BiSbTe3 (P2/m), gold incorporated on the antimony sublattice, ordered compound, μi set to the pure elements by rev-vdW-DF2 with HSE06 band edges (remark: an unsure finite-size correction; not checked against measurements) → defect formation energy with EF halfway between the VBM and CBM 0.63 eV, q minimizing the formation energy E_f(q) at EF = Eg/2 above the VBM -2 e
clean (10-10) surface of wurtzite ZnO, Cl atom (in ClF2; bonded to 2 F, and to O of the surface) of reacted ClF3 (split into ClF2 (on O and Zn) and F (on Zn)), surface coverage 0.75 nm⁻² by PBEsol ΔSCF on r²SCAN+rVV10 geometries (remark: not checked against measurements; other products may be lower; less sure, as electrons probably drifted into a level that the hole pulls down; functionals disagree widely) → Cl 2p3/2 binding energy shift relative to Cl bonded to 3 F in gas-phase ClF3 -4.38 eV
HfO2 (Pca21), N on O's site next to Ta on Hf's site, charge +1, spin 1/2, on the O site with 3 Hf at a mean 2.10 Å, about C1 symmetry, nucleus: N with 1 Ta at 2.00 Å and 2 Hf at 2.25 to 2.26 Å, part of the defect and with the most spin by PBEsol on HSE06 geometries (remark: the electron may be partly the host's own) → ¹⁴N Fermi contact hyperfine constant 16.2 MHz, dipolar hyperfine coupling T of ¹⁴N (A∥ = A_iso + 2T) 32.6 MHz, quadrupolar coupling constant CQ for nitrogen-14 5.13 MHz, net unpaired spin inside the atomic Voronoi polyhedron 0.731 electrons
H2S-covered zinc-blende ZnS(110) (one molecule per topmost Zn, degree of dissociation into SH and H equal to 1/3), band of the Mo-O stretch of O bonded to Mo (the higher in wavenumber of 2 such; one mode per cell) at the reacting site after the step S-H* + MoO2Cl2 → S-MoO2Cl* + HCl, cell covering 1.2 square nanometres by DFT (PBEsol) (remark: not checked against measurements; the product may have lower forms) → out-of-plane IR intensity per cell 60 km/mol
(101) surface of α-cristobalite SiO2 with 4.9 Q³ silanols/nm², band of the symmetric Si-C stretch of CH3 bonded to Si (mixed with the symmetric Si-O stretch of O bonded to two Si; motion of the slab's own bonds; one mode per cell) at the reacting site after the step O-H* + SiMe3Cl → O-SiMe2Cl* + CH4, cell covering 1.6 square nanometres by r²SCAN+rVV10 (remark: such values missed their lab check in r2SCAN+rVV10; the product may have lower forms; less sure, as it couples to atoms that were held) → ω_harm 644 cm-1, vibrational wavenumber in the harmonic approximation with hydrogen exchanged for deuterium 587 cm-1
reaction Al(N(CH3)2)I2* → Al(N(CH3)2)I* + I* on Al/Cu-terminated η2-CuAl(001) (axes b < c < a) by harmonic transition-state theory on optB88-vdW//rev-vdW-DF2 (remark: the same calculation in rev-vdW-DF2 missed its lab check on barriers) → log10 of the forward rate constant in s⁻¹ at 200 °C 9.7, log10 of the forward rate constant in s⁻¹ at 300 °C 10.2, log10 of the forward rate constant in s⁻¹ at 400 °C 10.6, log10 of the backward rate constant in site⁻¹ s⁻¹ at 300 °C and unit coverages 8.1, log10 γ at 300 °C, γ = reaction probability per gas-surface collision 0.0
bare Cu(111), band of the skeletal bend at C bonded to Mo and O (mixed with the skeletal bend at Mo bonded to five C and four Cu; the 3rd highest in wavenumber of 3 such; 3 modes per cell) at the reacting site after the step Mo(CO)6 → Mo(CO)5* + CO*, 0.9 nm² cell by r²SCAN+rVV10 (remark: not checked against measurements; the product may have lower forms) → out-of-plane IR intensity per cell 0.0 km/mol
reaction HCOOH* → HCO* + OH* on Rh(111) precovered with 2.5 Me-amd per nm², 1.57 nm² cell, Me-amd: N,N'-dimethylacetamidinate by harmonic transition-state theory on r²SCAN+rVV10//rev-vdW-DF2 (remark: the same calculation in rev-vdW-DF2 missed its lab check on clean surfaces' barriers; the barrier may be too high, as the path starts above the reactants' lowest state; any barrier to entering the layer is left out; the slab's lower magnetic state isn't used) → decadic logarithm of the reactive sticking coefficient at 300 °C in the absence of blocking by the layer 0.0
In replacing P near the interface between pseudomorphic In0.5Ga0.5As and the InP(001) substrate, 8.1 Å inside the InP layer from interface no. 1, 4-fold In coordination by HISS (remark: one site in one model; the same calculation in HSE06 missed its lab check) → thermodynamic charge transition level ε(+1/0) referenced to the In0.5Ga0.5As valence band maximum 0.25 eV, thermodynamic charge transition level ε(0/-1) referenced to the In0.5Ga0.5As valence band maximum 0.60 eV
Ga dangling bond (backed by two As and one O) with added SH near the interface of Al2O3 on cation-terminated In0.5Ga0.5As(001), In0.5Ga0.5As side of interface 2 with Al2O3 (lower In0.5Ga0.5As(001) face, cation-terminated), distance 0.3 Å by hybrid DFT (HSE06) (remark: one site in one model; the passivant also bonds to other atoms) → net spin moment of the cell at charge -1 1 μB, Hirshfeld spin on the main spin-bearing atom, In, q = -1 0.32 μB
gaseous CrO2F2, name: difluorodioxochromium by binary-encounter-Bethe (BEB) theory on G0W0 levels//ωB97X-D3(BJ) (remark: not checked against measurements) → total electron-impact ionization cross section Q_ion(200 eV) 7.54 Å², total electron-impact ionization cross section Q_ion(500 eV) 5.02 Å², total electron-impact ionization cross section Q_ion(1000 eV) 3.21 Å²
O vacancy near the interface of La-doped HfO2/SiO2 on Si(001), 4.8 Å into the amorphous HfO2 from interface 2, the first interface of SiO2 with HfO2, total charge 0, reaction: the O vacancy + H2 → 2 H on its cations by r²SCAN + transition-state theory with a kT/h prefactor (remark: one path at one site in one model; not checked against measurements) → log10 k_−1 (k_−1 in s⁻¹, reverse step, ZPE-corrected) at 125 °C -15.8, log10 k_−1 (k_−1 in s⁻¹, reverse step, ZPE-corrected) at 400 °C -3.8
wurtzite GaN (P6_3mc), nitrogen monovacancy paired with zinc incorporated on the gallium sublattice, M_tot = 0 μ_B at q = +2, M_tot = 1 μ_B at q = +1 by DD-r²SCAN (remark: one charge is never the lowest (negative U)) → mass-weighted structural difference ΔQ = (Σ mi ΔR_i²)^½ between charge states +2 and +1 3.93 amu^½ Å, largest shift in atomic position between the relaxed +2 and +1 charge states 0.25 Å
amorphous In-Ga-Zn oxide (In:Ga:Zn = 5:1:6), Zn atom (bonded to 5 O; to 4 O without the defect; 2.68 Å from the defect) at interstitial H (charge -1; as a hydroxyl; nearest metals In at 2.7 Å, Zn at 2.7 Å, Ga at 2.8 Å, Zn at 2.8 Å and Zn at 3.3 Å) by LAK on r²SCAN geometries (remark: such values missed their lab check; a learned potential made the glass; it may ionize in a larger cell; metals trap two of the electrons, and in HSE06 such forms are almost never as stable as charge +1) → ⁶⁷Zn quadrupolar coupling constant C_Q -14.5 MHz
TiSi2 (Fddd), freestanding 0.87 nm (111) film, shortest axis a, longest axis c, slab of 14 atomic planes terminated by Si on both sides, cut 0.28 Å above the next Si plane, top face carrying an ordered H layer at 4.4 atoms nm⁻², at 300 K with current in the [1-10] direction by DFT (r2SCAN) (remark: not checked against measurements) → width-normalised Sharvin conductance GSh/W 3.67 G₀/nm, area-specific ballistic conductance G_bal/A 0.327 ×10¹⁵ S/m², ballistic conductance per unit area normalised by its bulk value 0.526, conductivity relative to bulk at the same constant relaxation time 0.269
a free-standing (101) film of 6 cation layers cut from tetragonal (P42/nmc) Hf0.5Zr0.5O2, indexed on a 3.6 × 3.6 × 5.2 Å cell, Hf and Zr in alternate planes, bare, doped with 2 Sc for Hf and 1 O vacancy per 45 Å² cell, dopants in the middle layers by r²SCAN+rVV10 (remark: not checked against measurements; the doped film is only metastable; the k-mesh can miss a band edge) → E_vac − E_VBM at the surface with the higher E_vac 7.15 eV, ionization potential (IP) at the face with the lower vacuum level 6.78 eV, electron affinity Eea of the termination with the higher vacuum energy 2.90 eV, electron affinity (EA) on the lower-vacuum-level side 2.54 eV, computed electronic band gap (counting any surface states) 4.24 eV
gaseous Co(tBu-dad), name: (1,4-di-tert-butyl-1,4-diazabutadiene)cobalt by binary-encounter-Bethe (BEB) theory on G0W0 levels//ωB97X-D3(BJ) (remark: not checked against measurements; a ground state's spin is unsure) → total electron-impact ionization cross section Q_ion(50 eV) 37.0 Å², total electron-impact ionization cross section Q_ion(70 eV) 39.1 Å², total electron-impact ionization cross section Q_ion(100 eV) 38.3 Å², total electron-impact ionization cross section Q_ion(200 eV) 31.1 Å², total electron-impact ionization cross section Q_ion(500 eV) 18.7 Å², total electron-impact ionization cross section Q_ion(1000 eV) 11.5 Å²
gaseous SnEt2, name: diethyltin by binary-encounter-Bethe (BEB) theory on G0W0 levels//ωB97X-D3(BJ) (remark: not checked against measurements) → electron energy at the peak of the ionisation cross section 64 eV
amorphous phase of In-Ga-Zn-O with 1:4:1 cation stoichiometry, O atom (bonded to 3 In and 1 Ga; 3.11 Å from the defect) at interstitial H (charge -1; as H on metal; nearest metals In at 1.7 Å, Ga at 2.6 Å, In at 2.7 Å, Ga at 2.8 Å and Zn at 2.8 Å) by LAK on r²SCAN geometries (remark: such values missed their lab check; a learned potential made the glass; usually not the lowest form at this charge) → ¹⁷O C_Q -2.71 MHz
hexagonal wurtzite Ga0.67Sc0.33N(0001) slab between the Zr-terminated (111) surfaces of two ZrN electrodes shorted together, single-domain film 8 cation planes thick, less abundant cation ordered in zigzag chains, ZrN in the rock-salt structure strained to match the film by RPBE on r²SCAN+rVV10 geometries (remark: the same calculation in r2SCAN+rVV10 missed its lab check; an interface reacted; carriers spilled into the film in r2SCAN+rVV10, so barriers and fields reflect a pinned band edge, not the interface; includes any change in the interface's bonding) → Φn(P away from electrode) − Φn(P toward electrode) -1.23 eV
hexagonal La2O3 (P-3m1), Ge on La's site, net spin 0 μB at charge -1 and 1 μB at charge -2 by HISS (remark: one charge is never the lowest (negative U); one vibration describes it poorly; the host also self-traps holes; such values missed their lab check) → photoluminescence linewidth at 0 K for recombination of a valence-band hole with the defect in charge state -2 0.42 eV
SiC (F-43m), interstitial He at the C core of the Lomer edge dislocation, Burgers vector 1/2⟨110⟩, line along ⟨110⟩, glide plane (001), core structure: 5/7 ring, one defect per 12.3 Å of line by DFT (r2SCAN) (remark: the crystal between the cell's cores is strongly sheared) → distance between helium and its closest atom in the bulk, charge 0 1.94 Å, Löwdin charge of He in the bulk, charge state 0 0.14 e, bulk defect relaxation volume (q = 0) 3.9 Å3
hydroxyl-terminated α-Al2O3(0001) (15.3 μ-OH/nm²), band of the antisymmetric deformation of CH3 bonded to C (2 modes per cell) at the reacting site after the step O-SiMe3* + ZnEt2 → O-ZnEt* + SiMe3Et (earlier: SiMe3(NMe2) binds at O-H and loses NMe2 as HNMe2), cell covering 1.4 square nanometres by rev-vdW-DF2 (remark: not checked against measurements; the product may have lower forms) → out-of-plane IR intensity per cell 1.4 km/mol
second transition state in the aqueous oxidation of the Si-P bond of SiH2(OH)-PH2 (a cluster model of phosphorus-doped silicon) by ClO⁻, 3 further explicit waters, etchant at 1 mol/L, multistep oxidation; at this point: P-O forms, Si-P breaks and O-Cl breaks by ωB97M-V/SMD//B3LYP-D4 → WBI of the Si–P bond to the leaving group 0.76, intrinsic atomic orbital (IAO) charge on the Si center 1.07 e, IAO-derived partial atomic charge on the P being displaced -0.20 e
splitting of CoH(PF3)4* into CoH(PF3)3* and PF3* on the silicon-terminated (111) face of CoSi2 already carrying 4.7 adsorbed iodine atoms per square nanometer, 1.49 nm² of surface per periodic cell by harmonic transition-state theory on RPBE//rev-vdW-DF2 (remark: only an estimate, as no saddle converged; may be too fast, as any rise to the separated fragments isn't counted; the reactant is unbound in this method, so this means little) → log10 of the forward rate constant in s⁻¹ at 200 °C -5.9, log10 of the forward rate constant in s⁻¹ at 300 °C -2.4, log10 of the forward rate constant in s⁻¹ at 400 °C 0.1
wurtzite Al0.86B0.14N(0001) capacitor with short-circuited Mo(111) electrodes, 8-cation-layer monodomain film, minority cations ordered in zigzag chains, sharp interfaces, bcc Mo electrodes strained to the film lattice by LDA on r²SCAN+rVV10 geometries (remark: the same calculation in HSE06 missed its lab check) → Schottky barrier for electrons ΦBn (P away from the contact) 2.80 eV, electron SBH at the interface on the head side of the polarization vector 2.08 eV, hole injection barrier at the electrode from which the polarization points away 1.67 eV, p-type Schottky barrier with polarisation pointing towards the interface 2.39 eV
one Sr atom on a perfect GaSe monolayer without a substrate, at the saddle point for penetration through the sheet by r²SCAN+rVV10 → perpendicular distance from the mid-plane of the sheet 0.08 Å, q_Bader(Sr) 1.32 e, Hirshfeld magnetic moment of Sr 0.00 μB, net spin moment 0.0 μB, d_min(Sr–Ga) 2.88 Å, d_min(Sr–Se) 3.02 Å
non-crystalline In-Ga oxide of metal composition In:Ga = 2:1, O atom (of a hydroxyl; neighbours In at 2.22 Å (which has 6 O), In at 2.24 Å (5 O), In at 2.41 Å (4 O); H at 0.989 Å; 0.99 Å from the defect) at interstitial H (charge -1; as a hydroxyl; nearest metals Ga at 2.4 Å, In at 2.5 Å, In at 2.6 Å, In at 2.6 Å and In at 2.9 Å) by HSE06 on r²SCAN geometries (remark: such values missed their lab check; a learned potential made the glass; it may ionize in a larger cell; metals trap two of the electrons, and in HSE06 such forms are almost never as stable as charge +1) → ¹⁷O C_Q -4.43 MHz, asymmetry ηQ of the quadrupole coupling tensor 0.10
amorphous In-Zn oxide (In:Zn = 1:5), Zn atom (bonded to 5 O; to 4 O without the defect; 2.96 Å from the defect) at an O vacancy with one H 4.0 Å away (charge -1; as H on metal; the missing O was bonded to 4 Zn; the metals nearest to the vacant site are In at 1.9 Å, Zn at 2.0 Å, Zn at 2.0 Å, Zn at 2.0 Å and In at 3.2 Å) by DFT (r2SCAN) (remark: such values missed their lab check; a learned potential made the glass; it may ionize in a larger cell; metals trap two of the electrons, and in HSE06 such forms are almost never as stable as charge +1) → ⁶⁷Zn quadrupolar coupling constant C_Q -15.7 MHz, asymmetry ηQ of the quadrupole coupling tensor 0.88
TiTaN2 (I4_1/amd), cadmium incorporated on the nitrogen sublattice, alloy with an ordered atomic arrangement by optB86b-vdW on r²SCAN geometries (remark: not checked against measurements) → E_sol(Cd) vs. bulk Cd and N2 9.82 eV
a single Sb adatom at a close-packed step of W(110) by transition-state theory on RPBE with r²SCAN+rVV10's prefactor (remark: the same calculation in r2SCAN+rVV10 missed its lab check on barriers) → per-path rate constant for interlayer hopping down the step at 25 °C 4.3 s⁻¹, per-path rate constant for interlayer hopping down the step at 100 °C 920 s⁻¹, per-path rate constant for interlayer hopping down the step at 250 °C 420000 s⁻¹, per-path rate constant for interlayer hopping down the step at 400 °C 1.3e+07 s⁻¹
RuSi (Pm-3m), vacancy-mediated migration of osmium, replacing ruthenium, with a ruthenium-site vacancy as its partner by PBEsol on r²SCAN geometries (remark: not checked against measurements) → vacancy–solute binding energy, positive for attraction 0.04 eV